First-principles data

DFT (r2SCAN) run on ordered Sn₀.₈Ge₀.₂Te (#79) finished: electron effective mass = 0.19 electron masses
hybrid DFT (HSE06) run on Ti₃C₂Ge (#194), -1.6% (0001) biaxial strain finished: density of states within about 0.4 eV of the Fermi level = 0.255 states/eV per atom
DFT (r2SCAN) run on TaNbW2 (Fm-3m) finished: lattice constant a = 6.459 Å, density = 15.81 g/cm³, mean distance to the nearest neighbour = 2.797 Å
hybrid DFT (HSE06) run on ordered Hg₀.₄Mg₀.₆S₀.₈Se₀.₂ (#160) finished: calculated smallest direct gap = 1.078 eV
DFT (r2SCAN) run on K3NaN4Cl2 (Cm) finished: density = 2.041 g/cm³, mean distance to the nearest neighbour = 2.105 Å, lattice constant a = 14.57 Å, lattice constant b = 4.101 Å, lattice constant c = 7.310 Å, β of the conventional cell = 95.36 °
DFT (PBEsol) run on TiTaMnNi (F-43m), +1% biaxial strain in the (001) plane (remark: without LO-TO splitting) finished: highest zone-center phonon = 262 cm⁻¹
DFT (r2SCAN) run on Na2CuSbS4 (I-42m) (remark: without LO-TO splitting) finished: highest zone-center phonon = 348 cm⁻¹
optB88-vdW run on HfTi2In (P4/mmm) finished: formation energy = -0.10 eV per atom
hybrid DFT (HSE06) run on VRh₃Ga₂ (#123) (remark: without LO-TO splitting) finished: highest zone-center phonon = 307 cm⁻¹
r²SCAN-L run on LaCoAl6 (P4/mmm) finished: volume = 18.3 Å³ per atom
DFT (r2SCAN) run on zinc-blende BeTe, [110], [001] shear strain component = +2.25% finished: lowest optical phonon at the zone centre (negative if imaginary) = 447.2 cm⁻¹, mean electronic relative permittivity = 6.885, long-wavelength refractive index (mean over directions) = 2.624; vs experiment: unstrained BeTe (F-43m): refractive index 2.65 (at 589 nm); unstrained BeTe (zinc blende, F-43m): electronic permittivity 7 (298 K, infrared reflection)
hybrid DFT (HSE06) run on Cd₃STe₂ (#36) finished: calculated band gap = 1.71 eV